DFT results

## W₃Nb₂C₂N₃ in P3m1
GGA-PBEsol results
unit cell dimension a: 2.913 angstrom
lattice parameter c: 14.23 angstrom